Calculated properties

Compound  Space group  Case  Functional  Remark  Result
MnP-type WP  Pnma  r2SCAN structure, axes b < a < c  PBEsol + Boltzmann transport with a constant relaxation time  the same calculation in r2SCAN missed its lab check on Hall coefficients for a constant mean free path; so anisotropic that a polycrystal's value can lie far from the mean  ordinary R$_H$ at 295 K (H ∥ a, low-field limit, negative if electron-like) -0.818 ×10⁻¹⁰ m³/C; initial slope dρ_H/dB of the ordinary Hall resistivity for B ∥ b at 295 K (negative if electron-like) -5.65 ×10⁻¹⁰ m³/C; ordinary Hall coefficient R$_0$ in the low-field limit (T = 295 K, H ∥ c, negative for electrons) 2.35 ×10⁻¹⁰ m³/C; orientation-averaged normal Hall coefficient at 295 K (low field, negative for n-type conduction) -1.37 ×10⁻¹⁰ m³/C
monoclinic Li$_2$Ta$_3$N$_5$ (lithium tantalum nitride)  C2/m, monoclinic  crystal structure from r²SCAN, cell edges b, c, a in order of increasing length  r2SCAN + SOC + Boltzmann transport with a constant relaxation time  the same calculation in r2SCAN missed its lab check on Hall coefficients for a constant mean free path; so anisotropic that a polycrystal's value can lie far from the mean  orientation-averaged normal Hall coefficient at 295 K (low field, negative for n-type conduction) -3.84 ×10⁻¹⁰ m³/C
Os3Sn7  Im-3m  r2SCAN structure  r2SCAN + Boltzmann transport with a constant mean free path  this method missed its lab check  initial slope dρ_H/dB of the ordinary Hall resistivity at 295 K (negative if electron-like) 10.6 ×10⁻¹⁰ m³/C
tetragonal YNi$_2$Si$_2$ (yttrium nickel silicide)  I4/mmm, tetragonal  r²SCAN geometry  HSE06 + Boltzmann transport with a constant relaxation time  the same calculation in r2SCAN missed its lab check on Hall coefficients for a constant mean free path; the mean Hall coefficient's sign depends on the scattering that is assumed  ordinary R$_H$ at 295 K (H ∥ a, low-field limit, negative if electron-like) 1.38 ×10⁻¹⁰ m³/C; ordinary Hall coefficient R$_0$ in the low-field limit (T = 295 K, H ∥ c, negative for electrons) -1.19 ×10⁻¹⁰ m³/C; orientation-averaged normal Hall coefficient at 295 K (low field, negative for n-type conduction) 0.522 ×10⁻¹⁰ m³/C
hexagonal intermetallic Ta$_6$Ga$_5$  P6$_3$/mmc, hexagonal  r²SCAN geometry  r2SCAN + SOC + Boltzmann transport with a constant mean free path  the same calculation in r2SCAN missed its lab check  ordinary R$_H$ at 295 K (H ∥ a, low-field limit, negative if electron-like) 5.77 ×10⁻¹⁰ m³/C; ordinary Hall coefficient R$_0$ in the low-field limit (T = 295 K, H ∥ c, negative for electrons) 7.86 ×10⁻¹⁰ m³/C; orientation-averaged normal Hall coefficient at 295 K (low field, negative for n-type conduction) 6.47 ×10⁻¹⁰ m³/C
tetragonal intermetallic Ti$_2$Ni$_2$In  P4$_2$/mnm, tetragonal  r²SCAN geometry  LAK + Boltzmann transport with a constant relaxation time  the same calculation in r2SCAN missed its lab check on Hall coefficients for a constant mean free path; so anisotropic that a polycrystal's value can lie far from the mean  ordinary R$_H$ at 295 K (H ∥ a, low-field limit, negative if electron-like) 3.62 ×10⁻¹⁰ m³/C; ordinary Hall coefficient R$_0$ in the low-field limit (T = 295 K, H ∥ c, negative for electrons) 7.23 ×10⁻¹⁰ m³/C; orientation-averaged normal Hall coefficient at 295 K (low field, negative for n-type conduction) 4.82 ×10⁻¹⁰ m³/C
tetragonal CoPdP (cobalt palladium phosphide)  P4/nmm, tetragonal  r²SCAN geometry  HSE06 + Boltzmann transport with a constant mean free path  the same calculation in r2SCAN missed its lab check; the mean Hall coefficient's sign depends on the scattering that is assumed  ordinary R$_H$ at 295 K (H ∥ a, low-field limit, negative if electron-like) -14.3 ×10⁻¹⁰ m³/C; ordinary Hall coefficient R$_0$ in the low-field limit (T = 295 K, H ∥ c, negative for electrons) -11.7 ×10⁻¹⁰ m³/C; orientation-averaged normal Hall coefficient at 295 K (low field, negative for n-type conduction) -13.5 ×10⁻¹⁰ m³/C
monoclinic Bi$_7$Cu$_4$S$_{12}$ (bismuth copper sulfide)  C2/m, monoclinic  crystal structure from r²SCAN, cell edges b, c, a in order of increasing length  LAK + Boltzmann transport with a constant relaxation time  the same calculation in r2SCAN missed its lab check on Hall coefficients for a constant mean free path; a component's sign depends on the scattering that is assumed; so anisotropic that a polycrystal's value can lie far from the mean  orientation-averaged normal Hall coefficient at 295 K (low field, negative for n-type conduction) -74.8 ×10⁻¹⁰ m³/C
cubic intermetallic Li$_2$PdGa  F-43m, cubic  r²SCAN geometry  r2SCAN + Boltzmann transport with a constant relaxation time  this method missed its lab check on Hall coefficients for a constant mean free path; the mean Hall coefficient's sign depends on the scattering that is assumed  initial slope dρ_H/dB of the ordinary Hall resistivity at 295 K (negative if electron-like) 0.551 ×10⁻¹⁰ m³/C
tetragonal intermetallic HgCd$_2$  I4/mmm, tetragonal  r²SCAN geometry  PBEsol + Boltzmann transport with a constant mean free path  the same calculation in r2SCAN missed its lab check; the mean Hall coefficient's sign depends on the scattering that is assumed  ordinary R$_H$ at 295 K (H ∥ a, low-field limit, negative if electron-like) 0.670 ×10⁻¹⁰ m³/C; ordinary Hall coefficient R$_0$ in the low-field limit (T = 295 K, H ∥ c, negative for electrons) -0.244 ×10⁻¹⁰ m³/C; orientation-averaged normal Hall coefficient at 295 K (low field, negative for n-type conduction) 0.365 ×10⁻¹⁰ m³/C
Pd3Tl2S2  R-3m  r2SCAN structure  r2SCAN + SOC + Boltzmann transport with a constant mean free path  the same calculation in r2SCAN missed its lab check; a component's sign depends on the scattering that is assumed  ordinary R$_H$ at 295 K (H ∥ a, low-field limit, negative if electron-like) -9.51 ×10⁻¹⁰ m³/C; ordinary Hall coefficient R$_0$ in the low-field limit (T = 295 K, H ∥ c, negative for electrons) -2.14 ×10⁻¹⁰ m³/C; orientation-averaged normal Hall coefficient at 295 K (low field, negative for n-type conduction) -7.05 ×10⁻¹⁰ m³/C
orthorhombic intermetallic Li$_2$Tl  Cmcm, orthorhombic  r2SCAN-optimized geometry with lattice parameters a < c < b  r2SCAN + SOC + Boltzmann transport with a constant relaxation time  the same calculation in r2SCAN missed its lab check on Hall coefficients for a constant mean free path  ordinary R$_H$ at 295 K (H ∥ a, low-field limit, negative if electron-like) -1.75 ×10⁻¹⁰ m³/C; initial slope dρ_H/dB of the ordinary Hall resistivity for B ∥ b at 295 K (negative if electron-like) 0.054 ×10⁻¹⁰ m³/C; ordinary Hall coefficient R$_0$ in the low-field limit (T = 295 K, H ∥ c, negative for electrons) 2.03 ×10⁻¹⁰ m³/C; orientation-averaged normal Hall coefficient at 295 K (low field, negative for n-type conduction) 0.113 ×10⁻¹⁰ m³/C
orthorhombic Zr$_5$Pd$_9$P$_7$ (zirconium palladium phosphide)  Amm2, orthorhombic  r2SCAN-optimized geometry with lattice parameters a < c < b  LAK + Boltzmann transport with a constant mean free path  the same calculation in r2SCAN missed its lab check; a component's sign depends on the scattering that is assumed  ordinary R$_H$ at 295 K (H ∥ a, low-field limit, negative if electron-like) 3.22 ×10⁻¹⁰ m³/C; initial slope dρ_H/dB of the ordinary Hall resistivity for B ∥ b at 295 K (negative if electron-like) -1.85 ×10⁻¹⁰ m³/C; ordinary Hall coefficient R$_0$ in the low-field limit (T = 295 K, H ∥ c, negative for electrons) 38.4 ×10⁻¹⁰ m³/C; orientation-averaged normal Hall coefficient at 295 K (low field, negative for n-type conduction) 13.2 ×10⁻¹⁰ m³/C
tetragonal LuNiBC  P4/nmm, tetragonal  r²SCAN geometry  HSE06 + Boltzmann transport with a constant mean free path  the same calculation in r2SCAN missed its lab check; a component's sign depends on the scattering that is assumed  ordinary R$_H$ at 295 K (H ∥ a, low-field limit, negative if electron-like) -8.06 ×10⁻¹⁰ m³/C; ordinary Hall coefficient R$_0$ in the low-field limit (T = 295 K, H ∥ c, negative for electrons) 0.682 ×10⁻¹⁰ m³/C; orientation-averaged normal Hall coefficient at 295 K (low field, negative for n-type conduction) -5.15 ×10⁻¹⁰ m³/C
tetragonal intermetallic TaPd  P4/nmm, tetragonal  r²SCAN geometry  r2SCAN + SOC + Boltzmann transport with a constant relaxation time  the same calculation in r2SCAN missed its lab check on Hall coefficients for a constant mean free path; a component's sign depends on the scattering that is assumed; so anisotropic that a polycrystal's value can lie far from the mean  ordinary R$_H$ at 295 K (H ∥ a, low-field limit, negative if electron-like) 1.53 ×10⁻¹⁰ m³/C; ordinary Hall coefficient R$_0$ in the low-field limit (T = 295 K, H ∥ c, negative for electrons) -0.069 ×10⁻¹⁰ m³/C; orientation-averaged normal Hall coefficient at 295 K (low field, negative for n-type conduction) 0.995 ×10⁻¹⁰ m³/C
tetragonal LaPt$_2$B$_2$C  I4/mmm, tetragonal  r²SCAN geometry  PBEsol + Boltzmann transport with a constant mean free path  the same calculation in r2SCAN missed its lab check  ordinary R$_H$ at 295 K (H ∥ a, low-field limit, negative if electron-like) -2.19 ×10⁻¹⁰ m³/C; ordinary Hall coefficient R$_0$ in the low-field limit (T = 295 K, H ∥ c, negative for electrons) -3.49 ×10⁻¹⁰ m³/C; orientation-averaged normal Hall coefficient at 295 K (low field, negative for n-type conduction) -2.63 ×10⁻¹⁰ m³/C